Relaxed structures from a DFT study of interstitial O near the interface of orthorhombic HfO2(100) on amorphous SiO2

They can include metastable forms and reference structures, such as a clean host or a free molecule. Learned potentials proposed many of the starting structures, and made any amorphous part.

A periodic cell (Hf50O175Si37), relaxed in HSE06:
262
Lattice="11.2608 0 0 0.0512 11.2991 0 0 0 25.829" pbc="T T T"
O 11.154 10.239 0.029
O 6.714 1.086 0.148
O 2.868 6.025 0.157
O 4.938 7.653 0.204
O 9.27 1.931 0.295
O 0.331 6.775 0.315
O 7.238 8.862 0.251
O 4.858 4.157 0.432
O 2.436 10.931 0.374
Hf 2.397 1.844 0.933
Hf 1.08 4.965 0.935
Hf 9.065 4.135 0.95
Hf 3.546 9.311 1.075
Hf 11.244 8.586 1.177
Hf 4.615 5.894 1.281
Hf 6.807 10.693 1.257
Hf 10.422 0.628 1.426
Hf 5.875 2.801 1.357
Hf 8.192 7.395 1.392
O 8.758 10.725 1.746
O 4.219 1.607 1.772
O 10.852 3.731 1.848
O 6.552 6.197 1.868
O 1.85 8.436 1.875
O 0.937 1.111 2.439
O 7.666 3.345 2.423
O 1.994 3.406 2.406
O 5.318 10.062 2.398
O 9.882 7.923 2.539
O 8.849 5.614 2.574
O 4.158 7.895 2.622
O 6.462 1.03 2.72
O 3.218 5.577 2.655
O 10.995 10.208 2.661
O 0.722 6.134 2.932
O 5.289 3.983 3.042
O 7.478 8.661 2.961
O 3.018 10.679 2.997
O 9.764 1.647 3.103
Hf 4.591 0.507 3.586
Hf 0.24 2.855 3.607
Hf 7.019 5.115 3.638
Hf 2.421 7.318 3.578
Hf 9.233 9.695 3.691
Hf 7.916 1.845 4.02
Hf 3.393 4.031 3.975
Hf 10.279 6.287 3.996
Hf 5.639 8.56 3.964
Hf 1.265 10.858 3.962
O 3.431 1.934 4.414
O 5.744 6.469 4.443
O 10.277 4.247 4.524
O 1.267 8.767 4.48
O 8.104 11.119 4.517
O 0.511 1.3 5.004
O 9.604 8.111 5.014
O 5.062 10.323 5.006
O 7.261 3.595 5.073
O 2.701 5.819 5.093
O 1.641 3.546 5.2
O 8.419 5.872 5.215
O 3.92 8.073 5.22
O 10.691 10.365 5.231
O 6.162 1.323 5.306
O 7.049 8.882 5.593
O 4.518 4.148 5.71
O 0.164 6.52 5.727
O 2.441 11.04 5.713
O 9.133 2.068 5.756
Hf 2.3 1.799 6.248
Hf 4.431 6.271 6.204
Hf 0.126 8.634 6.232
Hf 9.03 4.112 6.291
Hf 6.848 10.877 6.257
Hf 8.25 7.535 6.539
Hf 10.33 0.653 6.582
Hf 3.638 9.642 6.604
Hf 5.819 2.876 6.67
Hf 1.323 5.108 6.658
O 6.322 6.903 6.97
O 4.118 1.687 7.148
O 6.141 5.501 7.106
O 1.914 8.512 7.128
O 8.676 10.808 7.147
O 10.854 3.996 7.188
O 0.833 1.16 7.569
O 9.956 7.953 7.643
O 5.408 10.183 7.599
O 3.127 5.622 7.685
O 7.654 3.397 7.762
O 8.628 5.758 7.826
O 11.034 10.204 7.785
O 6.52 1.133 7.937
O 1.974 3.374 7.912
O 4.19 7.976 7.879
O 7.574 8.64 8.312
O 9.758 1.71 8.434
O 0.759 6.217 8.358
O 3.079 10.785 8.36
O 5.236 3.731 8.521
Hf 4.737 0.639 8.925
Hf 0.183 2.857 8.931
Hf 2.489 7.39 8.882
Hf 9.242 9.733 8.858
Hf 6.935 5.093 9.018
Hf 1.241 10.785 9.134
Hf 10.159 6.381 9.17
Hf 5.719 8.643 9.21
Hf 7.915 1.885 9.338
Hf 3.406 3.98 9.355
O 5.697 6.54 9.633
O 1.219 8.736 9.65
O 10.255 4.312 9.813
O 3.507 1.919 9.982
O 8.269 11.204 9.96
O 0.65 1.212 10.091
O 9.567 8.13 10.212
O 5.189 10.404 10.17
O 2.736 5.798 10.251
O 10.694 10.337 10.348
O 7.29 3.657 10.45
O 8.396 5.92 10.412
O 3.895 8.146 10.528
O 6.165 1.422 10.602
O 1.605 3.521 10.613
O 6.967 8.881 10.941
O 11.261 6.523 10.997
O 4.656 4.277 11.053
O 2.279 10.796 11.114
O 9.129 2.182 11.157
Hf 4.458 6.367 11.419
Hf 0.124 8.619 11.416
Hf 2.173 1.525 11.505
Hf 9.038 4.237 11.514
Hf 6.709 10.886 11.627
Hf 9.947 0.388 11.672
Hf 1.25 5.255 11.838
Hf 8.211 7.525 11.827
Hf 5.898 3.009 12.113
O 6.375 6.326 12.136
O 1.813 8.169 12.272
Hf 3.341 9.425 12.28
O 10.842 3.968 12.503
O 0.294 1.462 12.602
O 8.436 11.001 12.562
O 3.031 5.774 12.818
O 3.482 1.011 12.946
O 9.878 8.14 12.867
O 10.972 10.267 12.916
O 8.769 5.771 12.982
O 5.156 10.338 13.025
O 6.098 1.229 13.11
O 4.614 7.695 13.149
O 1.913 3.257 13.249
O 7.467 3.769 13.219
Si 0.304 2.851 13.402
O 7.28 8.226 13.533
O 4.555 3.396 13.584
Si 6.094 7.185 13.553
Si 4.789 0.486 13.75
O 0.824 5.819 13.76
Si 10.326 9.234 14.001
Si 7.805 5.121 14.135
O 2.726 9.816 14.151
Si 2.301 6.09 14.306
Si 3.176 3.479 14.373
O 6.465 5.966 14.596
O 0.332 8.679 14.817
O 11.006 2.668 14.855
O 9.197 9.577 15.107
O 2.903 4.854 15.164
O 2.564 7.403 15.18
Si 1.904 8.886 15.161
O 4.763 0.644 15.378
O 2.857 2.316 15.456
O 8.683 4.965 15.476
O 0.389 0.282 15.957
Si 11.034 1.748 16.18
Si 4.102 1.797 16.34
O 9.494 7.335 16.431
O 5.041 3.128 16.502
O 9.483 1.546 16.581
Si 9.203 8.924 16.604
Si 9.392 5.752 16.71
O 1.827 9.503 16.677
O 10.787 4.998 17.039
Si 0.592 10.443 17.124
O 0.555 2.614 17.296
O 7.474 3.067 17.27
O 7.781 9.139 17.403
O 10.446 9.645 17.372
Si 6.018 3.575 17.708
Si 8.661 2.155 17.824
O 3.683 1.369 17.851
Si 11.048 3.79 18.099
O 6.078 5.148 18.11
O 8.615 5.556 18.095
O 0.917 11.276 18.476
O 8.016 0.947 18.662
O 9.695 3.078 18.671
Si 7.064 8.9 18.865
O 5.546 2.754 19.013
Si 7.312 5.796 18.977
O 5.451 9.052 19.153
Si 4.248 1.847 19.312
O 0.662 4.296 19.329
O 7.285 7.365 19.261
O 1.253 6.874 19.657
O 7.784 9.923 19.889
Si 0.334 10.919 19.938
Si 8.42 0.077 19.954
O 10.048 11.248 20.023
O 4.717 0.55 20.123
O 0.537 9.341 20.052
O 3.285 2.663 20.346
Si 1.152 5.414 20.349
O 7.447 5.058 20.399
O 3.071 8.693 20.366
Si 1.537 8.205 20.537
Si 4.674 8.772 20.57
O 2.626 5.095 20.887
O 0.996 0.445 21.108
O 5.069 4.354 21.184
O 7.981 0.887 21.254
O 5.185 7.429 21.318
Si 3.558 3.901 21.391
O 0.183 5.499 21.647
Si 4.681 0.178 21.7
Si 6.567 4.617 21.674
O 5.034 9.905 21.674
O 1.069 7.917 22.064
O 7.206 3.259 22.243
O 3.259 0.453 22.348
Si 7.234 1.666 22.413
Si 1.686 0.667 22.533
O 5.75 1.049 22.538
O 6.484 5.77 22.812
Si 0.449 6.607 22.805
Si 5.455 7.023 22.864
O 3.355 3.668 22.986
O 1.377 2.14 23.126
O 4.077 6.697 23.624
O 1.23 10.889 23.642
O 10.349 6.76 23.653
O 6.163 8.225 23.714
O 8.089 1.418 23.768
O 1.608 6.215 23.841
Si 2.499 2.853 24.098
Si 2.817 6.962 24.638
O 3.302 1.747 24.933
O 2.651 8.487 25.137
Si 10.139 6.439 25.242
Si 5.865 8.689 25.214
Si 1.136 11.077 25.225
Si 7.902 1.935 25.259
O 1.865 3.582 25.459
O 10.627 4.792 25.498
O 7.404 3.429 25.619
O 5.194 10.11 25.611
O 0.579 1.244 25.746
O 8.596 5.899 25.796
O 9.64 7.985 25.825

A periodic cell (Hf50O175Si37, charge -2), relaxed in HSE06:
262
Lattice="11.2608 0 0 0.0512 11.2991 0 0 0 25.829" pbc="T T T"
O 9.639 7.977 0.035
O 6.685 1.093 0.095
O 2.885 6.014 0.114
O 11.145 10.194 0.068
O 4.937 7.617 0.196
O 9.26 1.892 0.294
O 0.355 6.797 0.327
O 7.218 8.849 0.298
O 4.836 4.142 0.394
O 2.423 10.914 0.384
Hf 9.094 4.126 0.937
Hf 2.363 1.813 0.966
Hf 1.121 4.997 1.002
Hf 3.534 9.308 1.098
Hf 6.772 10.728 1.244
Hf 5.838 2.778 1.319
Hf 4.598 5.867 1.293
Hf 11.2 8.577 1.275
Hf 8.175 7.362 1.407
Hf 10.367 0.563 1.481
O 8.684 10.697 1.749
O 4.204 1.549 1.751
O 10.887 3.738 1.846
O 6.562 6.118 1.789
O 1.835 8.455 1.883
O 0.922 1.053 2.443
O 2.005 3.34 2.445
O 7.64 3.335 2.374
O 5.307 10.025 2.382
O 8.863 5.566 2.535
O 3.109 5.521 2.577
O 4.117 7.835 2.588
O 9.812 7.904 2.583
O 6.439 1.03 2.7
O 10.912 10.191 2.732
O 0.689 6.139 2.9
O 5.26 3.915 2.986
O 3.014 10.649 3.017
O 9.765 1.698 3.072
O 7.409 8.473 3.09
Hf 4.6 0.472 3.604
Hf 0.255 2.817 3.604
Hf 7.009 5.062 3.585
Hf 2.386 7.286 3.614
Hf 9.087 9.556 3.928
Hf 7.922 1.879 3.997
Hf 3.433 4.044 3.997
Hf 10.264 6.241 4.004
Hf 5.544 8.435 3.969
Hf 1.232 10.786 3.972
O 5.526 6.262 4.224
O 3.484 1.937 4.425
O 10.287 4.212 4.522
O 1.18 8.73 4.464
O 8.155 11.26 4.479
O 0.517 1.243 4.993
O 9.698 7.917 5.045
O 5.178 10.266 5.004
O 7.265 3.586 5.058
O 2.763 5.765 5.075
O 8.353 5.831 5.132
O 3.704 8.08 5.123
O 1.669 3.505 5.204
O 6.153 1.339 5.301
O 10.646 10.307 5.322
O 7.874 9.263 5.636
O 4.606 4.181 5.724
O 0.252 6.45 5.703
O 2.52 11.018 5.681
O 9.159 2.083 5.757
O 6.006 7.903 5.926
Hf 2.327 1.756 6.228
Hf 4.625 6.342 6.185
Hf 9.065 4.115 6.282
Hf 0.076 8.55 6.264
Hf 6.916 10.935 6.259
Hf 7.92 7.42 6.52
Hf 10.327 0.656 6.603
Hf 1.413 5.09 6.635
Hf 3.711 9.6 6.572
Hf 5.847 2.908 6.663
O 6.389 5.849 7.091
O 1.925 8.541 7.132
O 4.122 1.726 7.166
O 10.91 3.973 7.166
O 8.651 11.022 7.336
O 0.853 1.138 7.554
O 5.454 10.229 7.616
O 7.666 3.405 7.734
O 3.184 5.656 7.671
O 9.863 7.967 7.653
O 8.757 5.699 7.796
O 11.012 10.187 7.812
O 2.016 3.377 7.918
O 4.245 7.975 7.875
O 6.494 1.195 7.969
O 0.779 6.248 8.325
O 7.492 8.525 8.321
O 3.101 10.776 8.34
O 9.796 1.782 8.463
O 5.256 3.85 8.485
Hf 2.499 7.397 8.831
Hf 9.226 9.701 8.826
Hf 4.73 0.648 8.907
Hf 0.209 2.894 8.915
Hf 6.936 5.164 8.899
Hf 10.17 6.427 9.13
Hf 1.249 10.782 9.102
Hf 7.933 1.902 9.316
Hf 3.433 4.03 9.32
Hf 5.685 8.689 9.258
O 5.694 6.58 9.664
O 1.236 8.738 9.656
O 10.307 4.353 9.82
O 3.546 1.955 9.984
O 8.286 11.218 10.022
O 0.696 1.224 10.057
O 2.744 5.824 10.24
O 9.567 8.155 10.232
O 5.169 10.449 10.219
O 10.694 10.351 10.328
O 7.304 3.685 10.408
O 8.403 5.958 10.371
O 3.892 8.18 10.546
O 6.192 1.453 10.62
O 1.622 3.542 10.61
O 11.285 6.563 10.987
O 6.974 8.921 10.962
O 4.657 4.301 11.055
O 2.29 10.812 11.099
O 9.139 2.212 11.152
Hf 4.471 6.387 11.409
Hf 0.138 8.647 11.401
Hf 2.184 1.55 11.468
Hf 9.041 4.266 11.454
Hf 9.917 0.401 11.641
Hf 6.727 10.931 11.642
Hf 1.247 5.271 11.808
Hf 8.218 7.539 11.805
Hf 5.915 3.037 12.066
O 6.388 6.338 12.141
O 1.813 8.23 12.308
Hf 3.351 9.467 12.269
O 10.838 3.995 12.491
O 0.291 1.482 12.565
O 8.437 11.055 12.615
O 3.019 5.805 12.801
O 3.462 1.013 12.95
O 9.883 8.16 12.866
O 10.966 10.299 12.905
O 8.782 5.787 12.958
O 5.165 10.359 13.05
O 6.084 1.265 13.115
O 1.911 3.274 13.236
O 7.469 3.784 13.208
O 4.626 7.704 13.161
Si 0.302 2.866 13.364
O 7.298 8.236 13.539
O 4.555 3.41 13.572
Si 6.109 7.2 13.55
Si 4.781 0.514 13.745
O 0.814 5.843 13.746
Si 10.322 9.266 13.981
Si 7.817 5.135 14.103
O 2.743 9.848 14.171
Si 3.175 3.507 14.345
Si 2.29 6.118 14.282
O 6.488 5.982 14.598
O 11.019 2.684 14.83
O 0.321 8.732 14.828
O 2.901 4.883 15.142
O 9.193 9.6 15.1
O 2.54 7.423 15.181
Si 1.902 8.916 15.153
O 4.753 0.672 15.383
O 2.851 2.358 15.454
O 8.701 4.979 15.453
O 0.39 0.308 15.956
Si 11.044 1.78 16.157
Si 4.089 1.825 16.331
O 9.493 7.353 16.438
O 5.04 3.146 16.512
O 9.492 1.586 16.565
Si 9.202 8.945 16.587
Si 9.389 5.767 16.69
O 1.819 9.524 16.685
O 10.787 5.026 17.046
Si 0.584 10.467 17.121
O 0.56 2.644 17.282
O 7.473 3.072 17.294
O 7.775 9.155 17.388
O 10.432 9.675 17.372
Si 6.013 3.577 17.719
O 3.665 1.402 17.849
Si 8.677 2.169 17.822
Si 11.055 3.813 18.095
O 6.064 5.152 18.117
O 8.601 5.555 18.071
O 0.836 0.018 18.474
O 8.061 0.94 18.651
O 9.707 3.093 18.672
Si 7.067 8.907 18.849
O 5.541 2.752 19.023
Si 7.309 5.801 18.965
O 5.457 9.059 19.148
O 7.293 7.372 19.24
Si 4.231 1.858 19.315
O 0.667 4.313 19.33
O 1.287 6.878 19.658
O 7.79 9.922 19.877
Si 0.346 10.927 19.945
Si 8.431 0.073 19.956
O 0.583 9.35 20.002
O 4.679 0.549 20.119
O 10.054 11.222 20.073
O 3.281 2.673 20.362
O 7.44 5.067 20.388
Si 1.157 5.425 20.361
O 3.097 8.688 20.391
Si 1.556 8.213 20.536
Si 4.701 8.78 20.58
O 2.621 5.091 20.913
O 1.004 0.435 21.128
O 7.955 0.887 21.236
O 5.065 4.355 21.206
O 5.239 7.445 21.317
Si 3.554 3.899 21.426
O 0.171 5.534 21.641
Si 4.669 0.187 21.702
Si 6.571 4.622 21.674
O 5.067 9.922 21.67
O 1.039 7.952 22.047
O 7.225 3.264 22.22
O 3.248 0.421 22.363
Si 7.23 1.673 22.409
O 5.732 1.085 22.518
Si 1.677 0.657 22.57
O 6.509 5.774 22.807
Si 0.446 6.637 22.811
Si 5.484 7.033 22.873
O 3.348 3.656 23.012
O 1.374 2.14 23.134
O 4.09 6.703 23.587
O 8.091 1.411 23.75
O 10.36 6.786 23.671
O 6.191 8.222 23.733
O 1.202 10.883 23.666
O 1.633 6.243 23.802
Si 2.487 2.845 24.138
Si 2.839 6.974 24.625
O 3.28 1.717 24.939
O 2.683 8.495 25.115
Si 7.906 1.933 25.25
Si 5.862 8.671 25.241
Si 10.165 6.447 25.27
Si 1.107 11.053 25.261
O 1.863 3.57 25.494
O 10.662 4.809 25.506
O 7.425 3.432 25.578
O 5.181 10.093 25.591
O 0.545 1.215 25.767
O 8.615 5.89 25.78

A periodic cell (Hf50O175Si37, charge -2), relaxed in HSE06:
262
Lattice="11.2608 0 0 0.0512 11.2991 0 0 0 25.829" pbc="T T T"
O 9.674 7.982 0.015
O 11.194 10.198 0.048
O 6.739 1.073 0.137
O 2.902 6.007 0.136
O 4.962 7.637 0.226
O 7.264 8.862 0.217
O 9.302 1.922 0.272
O 0.374 6.786 0.309
O 4.906 4.176 0.375
O 2.467 10.923 0.374
Hf 2.39 1.833 0.946
Hf 9.091 4.139 0.934
Hf 1.123 4.991 0.991
Hf 3.565 9.317 1.131
Hf 11.268 8.567 1.233
Hf 5.885 2.812 1.328
Hf 4.635 5.868 1.308
Hf 6.825 10.677 1.269
Hf 10.429 0.607 1.432
Hf 8.201 7.402 1.389
O 8.771 10.736 1.727
O 4.227 1.636 1.752
O 10.87 3.748 1.839
O 6.572 6.214 1.87
O 1.883 8.427 1.888
O 0.946 1.093 2.422
O 7.665 3.348 2.372
O 1.987 3.388 2.397
O 5.306 10.06 2.386
O 3.146 5.572 2.599
O 8.871 5.609 2.552
O 9.868 7.917 2.555
O 6.463 1.032 2.696
O 4.175 7.869 2.674
O 10.983 10.197 2.686
O 0.716 6.159 2.931
O 7.463 8.709 2.897
O 5.277 4.074 2.974
O 3.026 10.679 2.976
O 9.779 1.669 3.067
Hf 4.604 0.521 3.587
Hf 0.231 2.859 3.612
Hf 7.075 5.116 3.629
Hf 2.447 7.297 3.652
Hf 9.211 9.665 3.744
Hf 7.935 1.847 3.994
Hf 3.375 4.042 3.961
Hf 10.273 6.297 4.031
Hf 5.649 8.582 3.995
Hf 1.275 10.852 3.972
O 3.406 1.928 4.366
O 10.278 4.252 4.506
O 5.862 6.502 4.492
O 1.297 8.775 4.487
O 8.135 11.158 4.497
O 0.518 1.297 4.978
O 7.322 3.572 4.99
O 9.601 8.09 5.027
O 5.066 10.342 4.978
O 2.783 5.812 5.097
O 1.633 3.561 5.183
O 8.433 5.88 5.201
O 10.697 10.361 5.239
O 6.171 1.353 5.274
O 4.011 8.04 5.299
O 7.151 8.968 5.491
O 9.166 2.076 5.73
O 4.455 4.06 5.661
O 0.222 6.518 5.701
O 2.454 11.05 5.7
Hf 2.329 1.807 6.233
Hf 0.091 8.62 6.24
Hf 6.856 10.929 6.248
Hf 9.022 4.124 6.291
Hf 4.709 6.167 6.283
Hf 10.343 0.675 6.573
Hf 8.067 7.527 6.613
Hf 3.623 9.617 6.612
Hf 5.841 2.939 6.689
Hf 1.405 5.13 6.654
O 6.266 4.976 6.887
O 4.121 1.698 7.131
O 1.871 8.508 7.127
O 8.694 10.867 7.143
O 10.871 4.008 7.161
O 6.175 7.267 7.264
O 0.849 1.191 7.54
O 5.415 10.19 7.524
O 9.91 7.956 7.631
O 3.218 5.648 7.704
O 7.78 3.314 7.804
O 8.637 5.754 7.808
O 11.065 10.214 7.778
O 6.53 1.132 7.927
O 1.995 3.404 7.908
O 4.047 8.156 8.056
O 0.757 6.211 8.339
O 7.652 8.762 8.348
O 3.075 10.842 8.344
O 9.799 1.678 8.46
O 5.224 3.626 8.616
Hf 6.855 5.102 8.84
Hf 9.295 9.79 8.845
Hf 4.741 0.648 8.896
Hf 0.185 2.877 8.9
Hf 2.448 7.387 8.921
Hf 10.139 6.41 9.149
Hf 5.765 8.554 9.093
Hf 1.262 10.805 9.126
Hf 7.916 1.905 9.336
Hf 3.404 3.98 9.385
O 5.61 6.464 9.662
O 1.213 8.761 9.676
O 10.26 4.332 9.799
O 3.507 1.907 10.006
O 8.304 11.217 9.998
O 0.698 1.234 10.058
O 5.244 10.384 10.07
O 9.577 8.172 10.217
O 2.714 5.798 10.279
O 7.262 3.707 10.412
O 8.386 5.966 10.371
O 10.718 10.382 10.362
O 6.17 1.424 10.594
O 1.594 3.531 10.617
O 3.862 8.136 10.652
O 6.939 8.846 10.94
O 11.259 6.549 10.981
O 4.598 4.255 11.114
O 2.29 10.793 11.132
O 9.097 2.209 11.159
Hf 0.099 8.65 11.418
Hf 2.166 1.529 11.498
Hf 9.005 4.273 11.452
Hf 4.45 6.36 11.457
Hf 6.676 10.855 11.574
Hf 9.871 0.396 11.665
Hf 1.22 5.263 11.827
Hf 8.199 7.534 11.804
Hf 5.897 3.012 12.08
O 6.374 6.325 12.155
O 1.745 8.193 12.348
Hf 3.312 9.396 12.29
O 10.813 3.98 12.481
O 0.255 1.47 12.572
O 8.385 10.987 12.572
O 2.982 5.788 12.834
O 9.866 8.145 12.877
O 10.927 10.297 12.929
O 3.443 1.025 12.981
O 8.77 5.772 12.961
O 5.119 10.342 12.992
O 6.072 1.231 13.091
O 1.893 3.251 13.243
O 7.461 3.766 13.213
O 4.608 7.661 13.233
Si 0.277 2.859 13.365
O 7.285 8.222 13.548
O 4.556 3.393 13.606
Si 6.104 7.177 13.575
Si 4.771 0.491 13.728
O 0.776 5.803 13.774
Si 10.295 9.252 13.997
Si 7.817 5.114 14.111
O 2.732 9.801 14.203
Si 2.251 6.08 14.316
Si 3.161 3.475 14.357
O 6.496 5.959 14.617
O 11.002 2.676 14.834
O 0.291 8.725 14.853
O 9.163 9.591 15.11
O 2.869 4.841 15.165
O 2.488 7.38 15.223
Si 1.875 8.883 15.181
O 4.763 0.639 15.37
O 2.847 2.32 15.463
O 8.711 4.957 15.455
O 0.383 0.292 15.956
Si 11.04 1.765 16.156
Si 4.099 1.791 16.322
O 9.481 7.343 16.44
O 5.043 3.117 16.506
O 9.489 1.565 16.569
Si 9.182 8.932 16.594
Si 9.389 5.755 16.691
O 1.794 9.498 16.71
O 10.789 5.02 17.052
Si 0.562 10.453 17.124
O 0.556 2.631 17.279
O 7.476 3.062 17.286
O 7.756 9.137 17.396
O 10.406 9.67 17.381
Si 6.014 3.564 17.708
O 3.686 1.365 17.845
Si 8.675 2.156 17.82
Si 11.054 3.8 18.093
O 6.064 5.139 18.111
O 8.6 5.547 18.073
O 0.814 0.01 18.474
O 8.055 0.929 18.652
O 9.705 3.08 18.671
Si 7.054 8.892 18.857
O 5.55 2.744 19.017
Si 7.306 5.787 18.964
O 5.445 9.046 19.152
Si 4.246 1.841 19.305
O 0.665 4.296 19.331
O 7.279 7.357 19.252
O 1.27 6.87 19.652
O 7.776 9.913 19.883
Si 0.331 10.918 19.944
Si 8.419 0.063 19.958
O 0.564 9.341 20.009
O 4.713 0.544 20.119
O 10.041 11.211 20.088
O 3.288 2.658 20.344
O 7.445 5.05 20.387
Si 1.163 5.413 20.351
O 3.081 8.687 20.378
Si 1.544 8.204 20.529
Si 4.683 8.77 20.58
O 2.64 5.088 20.875
O 1.002 0.432 21.116
O 7.948 0.885 21.236
O 5.074 4.339 21.197
O 5.205 7.43 21.318
Si 3.559 3.891 21.4
O 0.198 5.508 21.648
Si 4.681 0.181 21.7
Si 6.575 4.613 21.673
O 5.049 9.91 21.673
O 1.047 7.936 22.045
O 7.224 3.257 22.236
O 3.257 0.445 22.34
Si 7.233 1.665 22.417
Si 1.686 0.659 22.549
O 5.74 1.065 22.535
O 6.506 5.773 22.799
Si 0.462 6.62 22.81
Si 5.47 7.022 22.871
O 3.338 3.661 22.987
O 1.371 2.136 23.124
O 4.094 6.683 23.612
O 1.241 10.871 23.646
O 10.366 6.771 23.657
O 6.164 8.227 23.717
O 8.099 1.399 23.754
O 1.64 6.239 23.817
Si 2.488 2.849 24.115
Si 2.845 6.967 24.646
O 3.296 1.734 24.921
O 2.692 8.491 25.132
Si 5.868 8.682 25.228
Si 1.16 11.048 25.239
Si 7.927 1.92 25.255
Si 10.171 6.445 25.256
O 1.869 3.578 25.474
O 10.66 4.81 25.5
O 7.434 3.42 25.577
O 5.202 10.102 25.616
O 0.588 1.216 25.73
O 8.614 5.903 25.778
